Cl7K3Mn2 (I4/mmm) by r2SCAN+U+rVV10 (remark: has imaginary modes) => softest phonon mode frequency (negative if unstable) -47 cm⁻¹, maximum phonon frequency 310 cm⁻¹, highest zone-centre LO frequency 308 cm⁻¹
Ag2MgGaF7 (Imma) by r²SCAN (remark: has imaginary modes) => softest phonon mode frequency (negative if unstable) -18 cm⁻¹, maximum phonon frequency 603 cm⁻¹, highest zone-centre LO frequency 596 cm⁻¹
Gd3VO7 (C2221) by r²SCAN (remark: has imaginary modes) => softest phonon mode frequency (negative if unstable) -305 cm⁻¹, maximum phonon frequency 800 cm⁻¹, highest zone-centre LO frequency 800 cm⁻¹
Ba4F10Sn (I4/m) by r²SCAN (remark: has imaginary modes) => softest phonon mode frequency (negative if unstable) -93 cm⁻¹, maximum phonon frequency 341 cm⁻¹, highest zone-centre LO frequency 341 cm⁻¹
Ag3BiO4 (P-43n) by r²SCAN (remark: has imaginary modes) => softest phonon mode frequency (negative if unstable) -117 cm⁻¹
AgAs2O6 (C2/m) by r²SCAN (remark: has imaginary modes) => softest phonon mode frequency (negative if unstable) -80 cm⁻¹
LaPdSn2 (Cmcm) by r²SCAN (remark: has imaginary modes) => softest phonon mode frequency (negative if unstable) -14 cm⁻¹, maximum phonon frequency 210 cm⁻¹
HfO4Ti (I4_1md) by r²SCAN (remark: has imaginary modes) => softest phonon mode frequency (negative if unstable) -54 cm⁻¹, maximum phonon frequency 813 cm⁻¹
tetragonal SrSnO3 (I4/mcm) by r²SCAN (remark: has imaginary modes) => softest phonon mode frequency (negative if unstable) -73 cm⁻¹, maximum phonon frequency 772 cm⁻¹
beta-tridymite O2Si (P6_3/mmc) by r²SCAN (remark: has imaginary modes) => softest phonon mode frequency (negative if unstable) -87 cm⁻¹, maximum phonon frequency 1292 cm⁻¹, highest zone-centre LO frequency 1292 cm⁻¹
AgCuSnTe3 (P2_1/m) by r2SCAN+rVV10 (remark: has imaginary modes) => softest phonon mode frequency (negative if unstable) -12 cm⁻¹, maximum phonon frequency 224 cm⁻¹
Au3O2Rb9 (P-3m1) by r²SCAN (remark: has imaginary modes) => softest phonon mode frequency (negative if unstable) -19 cm⁻¹, maximum phonon frequency 283 cm⁻¹
AgF5Rh (C2/c) by r²SCAN (remark: has imaginary modes) => softest phonon mode frequency (negative if unstable) -18 cm⁻¹
SrTe2O6 (P312) by r²SCAN (remark: has imaginary modes) => softest phonon mode frequency (negative if unstable) -165 cm⁻¹, maximum phonon frequency 691 cm⁻¹, highest zone-centre LO frequency 691 cm⁻¹
AlV4S8 (F-43m) by r²SCAN (remark: has imaginary modes) => softest phonon mode frequency (negative if unstable) -49 cm⁻¹, maximum phonon frequency 465 cm⁻¹
pyrochlore In2O7Ru2 by r²SCAN (remark: has imaginary modes) => softest phonon mode frequency (negative if unstable) -39 cm⁻¹